DFT results

| Compound | Symmetry | System | Method | Remark | Result |
|---|---|---|---|---|---|
| Al–Br scission in adsorbed Al(CH3CH(CH2)CH3)3Br yielding surface-bound Al(CH3CH(CH2)CH3)3 and Br fragments on Al/Sc-terminated Al3Sc(111) | - | - | rev-vdW-DF2 | this method missed its lab check; only an estimate, as no saddle converged | activation energy (Ea) relative to the adsorbed reactant state 0.35 eV |
| the gas-phase dissociation InMe2Ph⁻ → InMePh + CH3⁻ | - | - | ωB97M-V//ωB97X-D3(BJ) | not checked against measurements | fragmentation energy at 0 K 3.18 eV |
| InGaZnO4 in a low-density amorphous state at 5.53 g/cm³ | - | O atom (bonded to 2 In and 1 Ga; 2.69 Å from the defect) at an O vacancy holding one H (charge -1; as H on metal; the missing O was bonded to 3 In and 1 Zn; nearest metals In at 1.7 Å, Zn at 2.0 Å, In at 2.5 Å, In at 2.7 Å and In at 2.8 Å) | HSE06 on r2SCAN geometries | such values missed their lab check; a learned potential made the glass; it may ionize in a larger cell; metals trap two of the electrons, and in HSE06 such forms are almost never as stable as charge +1 | ¹⁷O quadrupolar coupling constant C_Q 5.06 MHz |
| hydroxylated rutile SnO2(110), with 4.7 terminal OH and 4.7 bridging OH per nm² | - | - | HSE06 ΔSCF on r2SCAN+rVV10 geometries | its lab check passed, but had no case like this; its calibration, in a metal, may not carry over | Sn 3d5/2 core-electron binding energy (CEBE) in the slab interior at ~7 Å depth, referred to vacuum and anchored to one measured line 492.29 eV |
| T-phase (P42/nmc) ZrO2 (110) film with 6 layers of metal ions and vacuum on both sides | - | 1×2 slab supercell, both faces clean, symmetry constraints on, (hkl) in the 3.6 × 3.6 × 5.2 Å setting | one-shot HSE06 on r2SCAN+rVV10 orbitals and geometries | this method missed its lab check; keeps its phase only while its symmetry is held; the k-mesh can miss a band edge | ionization energy (IE) from the bulk VBM to the mean vacuum level of the two faces 9.12 eV |
| aqueous equilibrium [Cd(HO2)2(H2O)4] + HO2⁻ ⇌ [Cd(HO2)3(H2O)2]⁻ + 2 H2O | - | ligand, in any protonation state: peroxide | DLPNO-CCSD(T)/CBS//B3LYP-D4 plus ωB97M-V/SMD solvation with no outer waters | the same calculation in ωB97M-V/SMD missed its lab check; the method's mean absolute error on like measurements is 9.5 log units | log10 of the complex formation constant at 25 °C 7.7 |
| diamond-cubic Ge | Fd-3m | P on Ge's site next to interstitial H, at the measured lattice, charge 0, C3v symmetry, atom: the defect's P, with 3 Ge as neighbours | r²SCAN | the structure may be metastable in r2SCAN | on-site IFC along the stiffest principal axis (rest of the lattice fixed) 10.6 eV/Å²; on-site IFC (intermediate axis, other atoms fixed) 10.6 eV/Å²; on-site force constant along the softest direction (all other atoms fixed) 6.85 eV/Å² |
| CO* on Co/Si-terminated CoSi(100) with Si* preadsorbed at 15.4 nm⁻² | - | periodic surface cell of 1.17 square nanometres | rev-vdW-DF2 | - | d(C_ads–Si_surf), shortest 1.95 Å; carbon–oxygen bond length in the adsorbate 1.20 Å |
| gaseous GaH3(NH3) | - | name: amminetrihydridogallium | binary-encounter-Bethe (BEB) theory on Hartree-Fock orbitals with an ωB97M-V threshold | not checked against measurements | total ionisation cross section σ_ion for 12 eV electrons 0.672 Å²; total ionisation cross section σ_ion for 15 eV electrons 1.73 Å²; total ionisation cross section σ_ion for 20 eV electrons 3.29 Å²; total ionisation cross section σ_ion for 30 eV electrons 5.52 Å²; total ionisation cross section σ_ion for 50 eV electrons 7.22 Å²; total ionisation cross section σ_ion for 70 eV electrons 7.52 Å² |
| a 3-atom Nb cluster on monolayer h-BN | - | lowest form found, unreacted with the surface | r2SCAN+rVV10 | this method missed its lab check | energy gain per atom on clustering of isolated adatoms (positive if clustering is favorable) 2.52 eV; detachment energy of one atom to an isolated adatom 4.47 eV; formation energy per atom relative to the bulk metal 3.31 eV; Eb/n relative to isolated gas-phase atoms (positive = bound) 3.45 eV |
| gaseous W(iPr)Cl5 | - | name: pentachloro(isopropyl)tungsten | ωB97M-V//ωB97X-D3(BJ) | - | Cl 3p character of the vertically ionized orbital 41 %; C 2p character of the vertically ionized orbital 31 %; W 5d character of the vertically ionized orbital 18 %; H 1s character of the vertically ionized orbital 7 %; RMS radius of the orbital vacated by vertical ionization 2.2 Å |
| amorphous SiO2 with 4.1 OH per nm² | - | adsorbed product of the step O-H* + O-SiCl3* → (O)2SiCl2* + HCl (earlier: SiCl4 binds at O-H and loses Cl as HCl), coverage 0.69 per nm² | r2SCAN on r2SCAN+rVV10 geometries | one small patch, and a learned potential made the glass; the surface is metastable, as it has a lower form; the product may have lower forms | vacuum level with the adsorbate relative to that of the adsorbate-free surface 0.18 eV |
| a single Au adatom on bare tetragonal W2N(001), of the β-Mo2N type | - | - | transition-state theory on r2SCAN+rVV10 with rev-vdW-DF2's prefactor | this method missed its lab check on barriers; the slab's magnetism may be an artefact; the surface is metastable, as it has a lower form | adatom hop rate per path along the easy diffusion direction at 25 °C 0.015 s⁻¹; adatom hop rate per path along the easy diffusion direction at 100 °C 11 s⁻¹; adatom hop rate per path along the easy diffusion direction at 250 °C 20000 s⁻¹; adatom hop rate per path along the easy diffusion direction at 400 °C 1.3e+06 s⁻¹ |
| a-HfO2 with an OH site density of 6.7 sites/nm² | - | tetrakis(dimethylamido)molybdenum adsorbed, 1.19 nm² periodic slab model | HSE06-D3(BJ)//r2SCAN+rVV10 | not checked against measurements; a structure isn't fully relaxed; one patch of a glass that a learned potential made | molecular E_ads, negative for exothermic adsorption -1.39 eV |
| intermediate in the gas-phase oxidative addition of H2 to Ru(CH2CHCH2)2 to give RuH2(CH2CHCH2)2 | - | on the singlet surface, new bonds made with the old ones still present | r2SCAN-D4//ωB97X-D3(BJ) | not checked against measurements | enthalpy relative to the separated reactants at 298 K -65.5 kJ mol⁻¹ |
| O vacancy near the interface of monoclinic HfO2(001) on amorphous SiO2 | - | 1.5 Å into the monoclinic HfO2 from interface 1, total charge 0, reaction: the O vacancy + H2 → 2 H on its cations | HSE | one path at one site in one model; the H2 is bound to the site; the start is hardly a minimum; not checked against measurements | EIS − E(site⁰) − E(H2, gas) -0.07 eV |
| a-Al2O3 with an OH site density of 7.2 sites/nm² | - | bis(ethylbenzene)molybdenum adsorbed on a full inhibitor layer of acetic acid (bound by AcOH + OH* → C2H3O2* + H2O; 5.4 per nm²), 1.11 nm² periodic slab model | transition-state theory on optB88-vdW//r2SCAN+rVV10 | not checked against measurements; one patch of a glass that a learned potential made; the reference layer relaxed to a lower form; the slab has a lower form; with estimated vibrations | activation energy of non-dissociative desorption at 250 °C (Arrhenius) 0.90 eV; base-10 logarithm of the rate constant for desorption of the intact molecule in s⁻¹ at 150 °C 7.7; base-10 logarithm of the rate constant for desorption of the intact molecule in s⁻¹ at 250 °C 9.8; base-10 logarithm of the rate constant for desorption of the intact molecule in s⁻¹ at 350 °C 11.2 |
| a shorted capacitor of polar (Pca21) ZrO2 (001) between C-ended TaC(111) electrodes | - | 8 cation planes thick, rock-salt TaC strained to fit the film, abrupt single-domain model, polarization counted from cubic fluorite | HSE06 band edges on the r2SCAN+rVV10 line-up | this method missed its lab check; an electrode reconstructed | Φn (P pointing away from the interface) 2.43 eV; n-type Schottky barrier with polarisation pointing towards the interface 2.44 eV; hole SBH at the interface on the tail side of the polarization vector 3.17 eV; Schottky barrier for holes ΦBp (P toward the contact) 3.16 eV |
| rock salt Al0.83Sc0.17N with Y on 8.33% of the cation sites | - | stress-free, one quasi-random Al36Sc8Y4N48 cell | r2SCAN+rVV10 | this method missed its lab check | energy relative to the wurtzite phase 230.1 meV per formula unit |
| amorphous mixed oxide of indium, gallium and zinc in the atomic proportions 2:2:1 | - | O atom (bonded to 1 In, 1 Ga and 1 Zn; 3.97 Å from the defect) at interstitial H (charge +1; as a hydroxyl; nearest metals Ga at 2.3 Å, Ga at 2.5 Å, Ga at 2.6 Å, In at 2.7 Å and In at 3.5 Å) | r²SCAN | such values missed their lab check; a learned potential made the glass; includes a lasting rearrangement of the glass | ¹⁷O quadrupolar coupling constant C_Q 5.19 MHz; electric-field-gradient (EFG) asymmetry η 0.08 |
| Sc-doped tetragonal (P42/nmc) HfO2 with Sc on 6.25% of cation sites and compensating vacancies on 1.56% of O sites | - | Hf30Sc2O63 SQS supercell, one configuration, matched to the polar phase's (111) plane at +1% biaxial strain, own lowest-energy orientation | r2SCAN+rVV10 | the tetragonal cell is distorted, and is tetragonal only on average | effective coordination number of scandium 5.7; average length of bonds to Sc 2.116 Å; effective coordination number of hafnium 6.6; average length of bonds to Hf 2.128 Å; effective coordination number of oxygen 3.4; average length of bonds to O 2.131 Å |
| amorphous In-Ga oxide (In:Ga = 1:5) | - | O atom (bonded to 3 Ga; 3.94 Å from the defect) at an O vacancy (charge +2; the missing O was bonded to 4 Ga; nearest metals Ga at 2.2 Å, Ga at 2.2 Å, Ga at 2.5 Å, Ga at 2.7 Å and Ga at 3.5 Å) | LAK on r2SCAN geometries | such values missed their lab check; a learned potential made the glass | ¹⁷O quadrupolar coupling constant C_Q 4.25 MHz |
| short-circuited Ru(0001)/Hf0.5Zr0.5O2(111)/Ru(0001) capacitor with a polar Pca2_1 film | - | abrupt monodomain MFM stack, ordered alloy of 8 cation layers, hcp Ru strained to the ferroelectric's lattice, P with respect to cubic fluorite | LDA on r2SCAN+rVV10 geometries | the same calculation in HSE06 missed its lab check | Φn (P pointing away from the interface) 1.51 eV; n-type Schottky barrier with polarisation pointing towards the interface 1.71 eV; hole SBH at the interface on the tail side of the polarization vector 2.45 eV; Schottky barrier for holes ΦBp (P toward the contact) 2.26 eV |
| gas-phase dissociative electron attachment e⁻ + SiMe(NCO) → Si(NCO) + CH3⁻ | - | - | CCSD(T)//ωB97X-D3(BJ) | not checked against measurements | thermochemical onset at 0 K 3.06 eV |
| Ru(0001)-(2×2) with 0.25 ML of O in hcp sites | - | Sn atom (in C6H18N3Sn; bonded to 3 N, and to 2 Ru of the surface) of reacted Sn(NMe2)4 (split into C6H18N3Sn (on Ru) and C2H6N (on Ru)), areal coverage of 0.99 per square nanometer | RPBE ΔSCF on r2SCAN+rVV10 geometries | not checked against measurements; other products may be lower | core-level Sn 3d5/2 binding-energy shift (relative to Sn bonded to 4 N in gaseous Sn(NMe2)4, after adding the adsorbate-free surface's work function) -0.81 eV |
| ruthenium aluminide (RuAl) | #221 | Ta substituting for Ru at the unstable stacking fault for [001] slip on the (110) plane | PBEsol on r2SCAN geometries | not checked against measurements; the straight path's top, though a path that relaxes sideways is lower | segregation energy at the site closest to the fault plane (negative = bound) -0.154 eV; E_seg at the most stable site near the fault, negative for binding -0.128 eV |
| disilicon dinitride oxide (Si2N2O) | #36 | B_Si-V_O associate, charge +1, atom: N with 1 B at 1.47 Å and 2 Si at 1.74 to 1.75 Å, 1.5 Å from the defect | r²SCAN | the vacancy's electrons may be shared out unevenly | ground-state partial charge on nitrogen from Bader analysis -2.27 e; shift in the QTAIM atomic charge of N from its value in the defect-free crystal 0.04 e |
| the gas-phase oxidative addition Pt(PF3)3 + Si2H6 → Pt(SiH3)2(PF3)3 | - | - | PW6B95-D3(BJ)//ωB97X-D3(BJ) | the same calculation in ωB97M-V missed its lab check on transition metals' reaction enthalpies; the path may end in a higher isomer of the product | 298 K reaction enthalpy -79.6 kJ mol⁻¹ |
| Gd- and Nb-codoped o-Hf0.5Zr0.5O2 (Pca2₁), Gd at 12.5% and Nb at 12.5% of the cation sublattice | - | stress-free, one Hf12Zr12Gd4Nb4O64 SQS, monodomain, 1 = long axis, 3 = polarization direction with fluorite as the nonpolar reference | HSE | not checked against measurements | C44 81 GPa; C55 58 GPa; C66 104 GPa |
| initially bare Si0.5Ge0.5(100), with buckled dimers (p(2×2)), after adsorbing 9.8 Br per nm² | - | in-plane supercell area: 1.23 nm2 | r2SCAN+rVV10 | a rebuilt layer, which a real surface needn't reach; one random arrangement of the alloy | mean Bader charge before the modification, lifted surface Si bonded to 3 Br of the added atoms -0.06 e; mean Bader charge after the modification, lifted surface Si bonded to 3 Br of the added atoms 1.94 e; mean interatomic distance r(Si–Ge) in the unmodified structure for back bonds that remain intact when surface Si binds 3 added Br and is lifted 2.461 Å; average length of the intact Si–Ge back bonds after surface modification (lifted surface Si bonded to 3 added Br) 2.494 Å |
| gas-phase dissociative electron attachment e⁻ + AsH2(OiPr) → AsH2⁻ + OiPr | - | - | B2GP-PLYP-D3(BJ)//ωB97X-D3(BJ) | not checked against measurements | thermochemical onset at 0 K 1.77 eV |
| gaseous Ti(NCO)(OMe)3 | - | name: (isocyanato)trimethoxotitanium | ωB97M-V without VV10//ωB97X-D3(BJ) | not checked against measurements | rotationally averaged electronic polarisability in the static limit 17.2 Å^3 |